Simulation summary

Q: What does PBEsol give for C15 TaV2?
A: The calculated band gap is 0.00 eV.
When it is measured, the band gap is 0 eV (C-15, a metal, no gap).

Task: estimate the HSE06 result for a (11-20) surface slab of Au2Bi2InSb (thickness t ≈ 9 Å (ordered-cell indices), Al substitution at the outermost In sites).
Answer: calculated band gap 0.00 eV

Task: estimate the HSE12 result for a (110)-oriented surface of CuS3ScSn (Cmc21, no. 36) (10.8 Å slab).
Answer: calculated band gap 2.50 eV

Q: What does HSEsol give for a (001)-oriented surface of BiClF2 (Cmcm, no. 63) (14.3 Å slab)?
A: The calculated band gap is 4.42 eV.

Q: What does HISS give for MnRe3Si4Sr4 (I-42m, no. 121) (remark: not the ground state)?
A: The calculated band gap is 0.00 eV.

Task: estimate the r2SCAN+SOC result for the (100) surface of MgPb2SSe2 (Imm2) (8.1 Å film).
Answer: calculated band gap 1.33 eV

Task: estimate the HSE06 result for a (11-20)-oriented surface of Ba2PtSi (R3m, no. 160) (6.5 Å slab).
Answer: calculated band gap 0.00 eV

Q: What does HSE06 give for a (110)-oriented surface of Co2CrGe Heusler alloy (6.0 Å slab)?
A: The calculated band gap is 0.00 eV.

Task: estimate the HSEsol result for a (001)-oriented surface of Se3V2 (P-1, no. 2) (7.8 Å slab) (remark: not the ground state).
Answer: calculated band gap 0.81 eV

Task: estimate the evGW0@r2SCAN result for InGa2P2Sb (Cm).
Answer: calculated band gap 0.88 eV

Task: estimate the HSE06 result for a (100)-oriented surface of AgAuH6Rb2 (I4/mmm, no. 139) (11.7 Å slab).
Answer: calculated band gap 3.39 eV

Task: estimate the LDA result for Au2Bi2Sn (P21/m, no. 11).
Answer: calculated band gap 0.00 eV

Task: estimate the HSE06 result for Al2Mg3O8Si (Cm, no. 8).
Answer: calculated band gap 5.34 eV

Task: estimate the HSEsol+SOC result for a (0001)-oriented surface of Au3BaBi3 (P63/m, no. 176) (9.6 Å slab).
Answer: calculated band gap 0.00 eV

Task: estimate the r2SCAN+D3(BJ) result for an isolated sheet of ordered Hf0.5Zr0.5STe (P2/m, no. 10) (3-layer stack).
Answer: calculated band gap 0.00 eV

Q: What does WC+SOC give for a (100) surface slab of Al2GaTi3 (~8 Å slab cut parallel to {112} of the tetragonal parent structure, with In occupying the outermost Al sites)?
A: The calculated band gap is 0.00 eV.